Calculated properties

1. LiMn$_{3}$C (space group Pm-3m): r²SCAN mean atomic volume 13.0 Å³ per atom
2. potassium cadmium trichloride (space group C2/c), nonmagnetic calculation: r²SCAN+U mean atomic volume 28.0 Å³ per atom